First-principles data

Nb2VW [Fm-3m]; PBEsol+DMFT; largest lasting moment of a d shell in the paramagnet 0.561 μB; largest instantaneous moment of a d shell 1.958 μB; mass enhancement of the quasiparticles 1.284